{"compound": "Sc8CoPt2", "space_group": "C2/m", "method": "r2SCAN meta-GGA", "T_Curie [K]": 79, "mean-field ordering temperature [K]": 102, "TCW [K]": 102, "magnon energy bandwidth [meV]": 84}
{"compound": "I41md NbP(103) on I-43d Bi4Ge3O12(110)", "method": "r2SCAN+rVV10 with HSE06 band edges", "remark": "this method failed a lab check: a barrier's change between two metals on one substrate", "Schottky barrier to the conduction band [eV]": 1.65}
{"compound": "Zr3Pd2PtGa3", "space_group": "P-6", "method": "r2SCAN meta-GGA", "EFG tensor eigenvalue Vzz for Pt [×10²¹ V/m²]": 8.61, "η of the EFG at Pt": 0.00}
{"compound": "ZnIn2TeSe3", "space_group": "P1", "system": "Li_Zn", "method": "r2SCAN+rVV10 with HSE06 band edges", "remark": "further charges may be stable", "lattice relaxation energy for electron capture by the 0 charge state [eV]": 0.24, "mean phonon energy Eph for capture of an electron by the 0 charge state [meV]": 26, "lower bound on the HR factor for electron capture at charge 0": 9.4, "classical NMP barrier (e⁻ capture, initial charge state 0) [eV]": 1.52, "PL band maximum ħω_max for radiative capture of a CBM electron in charge state 0 [eV]": 1.21, "emission linewidth at 300 K for electron capture by the 0 charge state [eV]": 0.27}